Computed values

| compound | space group | case | functional | remark | result |
|---|---|---|---|---|---|
| Sr-Al-In-Bi compound Sr2AlInBi4 | #51 | - | rSCAN | - | density of states within about 0.4 eV of the Fermi energy 0.433 states/eV per atom |
| Rh-Pt compound Rh4Pt5 | - | (110)-oriented film, ≈12-Å-thick layer, film plane {100} in the underlying cubic frame, outermost Pt exchanged for Ni | DFT-LDA | - | density of states within about 0.2 eV of the Fermi energy 1.917 states/eV per atom; spin polarization near EF -0.19 %; highest spin magnetic moment among all atomic sites 0.613 Bohr magnetons |
| Mg-In-Al compound MgInAl | #107 | neutral Mg-on-Al antisite defect, vs. pure elements, 27 atoms/cell | r²SCAN | - | defect formation enthalpy ΔHf -0.33 eV |
| calcium mercury bromide (CaHgBr2) | #166 | (11-20)-oriented surface, d_slab = 10.4 Å | MVS | - | ionization energy 4.91 eV |
| perovskite zinc metagermanate | #62 | In replacing Ge, 1 out of 8 | GGA-PBEsol | - | substitution energy E_sub 2.51 eV |
| Au-Ag compound Au3Ag7 | #12 | (100)-oriented surface, d_slab = 7.9 Å | HSE12s | - | density of states within about 0.2 eV of the Fermi energy 0.259 states/eV per atom |
| zircon gadolinium orthovanadate | - | Ge replacing O, 1 out of 24 | GGA-PBEsol | - | lattice constant a 7.191 Å; lattice constant c 6.484 Å; mean dopant–nearest-neighbour distance 1.969 Å; change in average atomic volume 3.088 % |
| Sr-Rh compound Sr2Rh | - | (111)-oriented film, around 8 Å in thickness | GGA-PBEsol | - | lattice constant a 5.086 Å; average nearest-neighbor distance 3.108 Å; geometric thickness (center to center of the outermost atoms) 6.469 Å |
| alpha-Cu3V2O8 | P-1 | Si substituting for V, 1 in 4 | GGA-PBEsol | doubtful: the moment doesn't fit the electron count, so bands are partly filled on this k-mesh | density of states within about 0.4 eV of the Fermi energy 0.319 states/eV per atom; spin polarization near EF -14.18 %; net μ_spin per cell 2.849 Bohr magnetons; highest spin magnetic moment among all atomic sites 0.541 Bohr magnetons |
| Au-Ag-Al compound Au8Ag3Al2 | #65 | (010)-oriented surface, d_slab = 14.9 Å | GGA-PBEsol | - | surface energy γ 1.21 J/m² |
| Pt-Ag compound Pt5Ag7 | #6 | neutral Ag-site vacancy (site 6 of 7), periodic cell with 36 atoms | r²SCAN | - | average outward displacement of the defect's nearest neighbors -0.048 Å; largest atomic shift in the host crystal 0.254 Å |
| iron arsenide (Fe3As) | #194 | (10-10)-oriented surface, d_slab = 8.7 Å | GGA-PBEsol | - | surface energy γ 1.14 J/m² |
| hafnium zirconium niobium nitride (Hf2Zr5NbN8) | #10 | neutral Nb-on-Zr antisite defect (site 2 of 2), periodic cell with 32 atoms | GGA-PBEsol | - | density of states within about 0.4 eV of the Fermi energy 0.334 states/eV per atom |
| Ni-Au compound NiAu4 | #87 | - | DFT-LDA | doubtful: it includes the strain energy of another functional's geometry | ΔEf 0.07 eV atom⁻¹ |
| strontium silver copper germanide (SrAgCuGe2) | #22 | - | r²SCAN | - | density of states within about 0.4 eV of the Fermi energy 0.330 states/eV per atom |
| La-Pt-Zn-Ga compound La2PtZn3Ga4 | #115 | neutral Pt-site vacancy, periodic cell with 40 atoms | HSEsol | - | density of states within about 0.4 eV of the Fermi energy 0.349 states/eV per atom |
| TiCu4 | Pnma | (001) surface, 6.4 Å film | HSE | doubtful: it includes the strain energy of another functional's geometry | surface energy γ 1.78 J/m² |
| La-Pd-In compound LaPd8In2 | #2 | (010)-oriented surface, d_slab = 12.3 Å | HSE | doubtful: it includes the strain energy of another functional's geometry | surface energy γ 1.21 J/m² |
| Ti-Mn-Pt compound Ti5MnPt6 | #71 | - | r²SCAN | - | magnetic moment per atom 0.55 μB per atom |
| Hf-Ni-Sn compound Hf2Ni2Sn | #136 | (100)-oriented surface, d_slab = 14.0 Å | r²SCAN | - | electron work function 3.83 eV |
| manganese zinc iron oxide (MnZnFe4O8) | #216 | Cd replacing Fe, 1 out of 8 | PBEsol+DMFT | - | largest persistent d-electron local moment in the paramagnet 4.803 Bohr magnetons; max. d-shell μ_inst 4.822 Bohr magnetons |
| Ag4TeO4S | P213 | Mo substituting for Ag (3-fold site), 1 in 16 | r²SCAN | doubtful: the moment doesn't fit the electron count, so bands are partly filled on this k-mesh | net μ_spin per cell 4.75 Bohr magnetons; highest spin magnetic moment among all atomic sites 2.850 Bohr magnetons |
| thallium cadmium chromium chloride (TlCdCrCl6) | #149 | - | GGA-PBEsol | - | hole conductivity effective mass (directional harmonic mean) 3.434 m_e; Voigt–Reuss–Hill shear modulus 7.91 GPa; Hill-averaged Young's modulus 21.15 GPa; elastic stiffness constant C11 43.14 GPa; elastic stiffness constant C12 24.43 GPa; elastic stiffness constant C13 15.34 GPa |
| CsCdInP2 | C2/m | Si substituting for P (3-fold site), 1 in 12 | r²SCAN | - | substitution energy E_sub 2.05 eV |
| Pd-Au-Sn compound PdAuSn4 | #123 | - | PET-OMAD-S (machine-learned potential) | - | elastic stiffness constant C44 7.27 GPa; νH 0.436 |
| Pd6Ge2Sb | #157 | Ga replacing Sb, 1 out of 6 | GGA-PBEsol | - | density of states within about 0.4 eV of the Fermi energy 0.214 states/eV per atom |
| HfTiBi | Pnma | neutral Bi-on-Hf antisite, 24-atom cell, from the pure elements | r²SCAN | - | defect formation enthalpy ΔHf 2.30 eV |
| FrLiZnPo2 | #119 | (100)-oriented surface, d_slab = 6.8 Å | GGA-PBEsol | - | surface energy γ 0.34 J/m² |
| Sc4Pt2CuZn | C2/m | - | GGA-PBEsol | - | cell volume per atom 17.2 Å³ per atom |
| lithium magnesium titanium oxide (Li2MgTiO4) | #119 | - | HSEsol | - | theoretical energy gap 3.46 eV |
| La2GeI2 | #166 | 2D slab, 1-layer | rVV10 | - | conduction band minimum below the vacuum level 4.56 eV |
| SrRuFeO6 | P312 | Mn substituting for Fe, 1 in 6 | r²SCAN | - | lattice constant a 5.014 Å; lattice constant c 5.421 Å; average distance from the impurity site to the 6 nearest atoms 1.891 Å; change in average atomic volume 0.058 % |